First-principles data

Calculations on substitutional F on the O site paired with a missing O atom in sinoite (disilicon dinitride oxide) (net charge +1, C1 with pseudo-Cs symmetry) with r2SCAN meta-GGA yield a mean F–Si distance (defect F to 2 Si neighbours) of 1.790 Å and a total spin magnetic moment of 0 μ_B. With HSE06 at r2SCAN's lattice, we obtain for substitutional F on the C site in 4H-silicon carbide (4H structure, net charge +1, Cs-symmetric geometry) a mean F–Si distance (defect F to 2 Si neighbours) of 1.789 Å. Calculations on a substitutional Ge impurity paired with interstitial F in diamond cubic silicon (net charge +1, C1 with pseudo-Cs symmetry) with PBEsol at r2SCAN's lattice yield a F–Si separation averaged over 2 neighbours of the defect's fluorine atom (64-site supercell, single-k-point sampling) of 1.772 Å.